Task: estimate the transition-state theory on optB88-vdW//r²SCAN+rVV10 result for trichloro(cyclopentadienyl)hafnium adsorbed on a full inhibitor layer of acetic acid (bound by AcOH + OH* → C2H3O2* + H2O; 6.7 per nm²) on amorphous HfO<sub>2</sub> film surface with an areal OH density of 6.7/nm² (surface cell area 1.19 nm²) (remark: not checked against measurements; one patch of a glass that a learned potential made; with estimated vibrations).
Answer: Arrhenius activation energy of molecular desorption at 250 °C 1.11 eV, base-10 logarithm of the rate constant for desorption of the intact molecule in s⁻¹ at 150 °C 6.5, base-10 logarithm of the rate constant for desorption of the intact molecule in s⁻¹ at 250 °C 9.1 and base-10 logarithm of the rate constant for desorption of the intact molecule in s⁻¹ at 350 °C 10.8

Q: What does transition-state theory on optB88-vdW//r²SCAN+rVV10 give for MoCl5 adsorbed on clean Ru(10-10) (surface cell area 0.92 nm²) (remark: not checked against measurements; its electronic state is in doubt; r2SCAN+rVV10's magnetism here may be an artefact)?
A: The Arrhenius activation energy of molecular desorption at 250 °C is 6.69 eV, the base-10 logarithm of the rate constant for desorption of the intact molecule in s⁻¹ at 150 °C is -60.6, the base-10 logarithm of the rate constant for desorption of the intact molecule in s⁻¹ at 250 °C is -45.3, the base-10 logarithm of the rate constant for desorption of the intact molecule in s⁻¹ at 350 °C is -35.0 and the base-10 logarithm of the rate constant for desorption of the intact molecule in s⁻¹ at 450 °C is -27.6.

Q: What does transition-state theory on optB88-vdW//r²SCAN+rVV10 give for Mo(CO)6 adsorbed on a full inhibitor layer of iodoethane (bound by EtI → C2H5* + I*; 1.7 per nm²), less one molecule per cell, on TiN(100) (clean surface) (surface cell area 1.78 nm²) (remark: not checked against measurements; its electronic state is in doubt; with estimated vibrations)?
A: The Arrhenius activation energy of molecular desorption at 250 °C is 1.26 eV, the base-10 logarithm of the rate constant for desorption of the intact molecule in s⁻¹ at 150 °C is 3.8, the base-10 logarithm of the rate constant for desorption of the intact molecule in s⁻¹ at 250 °C is 6.7 and the base-10 logarithm of the rate constant for desorption of the intact molecule in s⁻¹ at 350 °C is 8.7.

Task: estimate the transition-state theory on HSE06-D3(BJ)//r²SCAN+rVV10 result for Si(NCO)4 adsorbed on methylated amorphous SiO2 (a model of SiOCH), with 2.8 Si-CH3 and 1.4 OH per nm² (1.45 nm² cell) (remark: not checked against measurements; one patch of a glass that a learned potential made; the slab may have a lower form).
Answer: Arrhenius activation energy of molecular desorption at 250 °C 0.84 eV, base-10 logarithm of the rate constant for desorption of the intact molecule in s⁻¹ at 150 °C 9.5, base-10 logarithm of the rate constant for desorption of the intact molecule in s⁻¹ at 250 °C 11.4 and base-10 logarithm of the rate constant for desorption of the intact molecule in s⁻¹ at 350 °C 12.7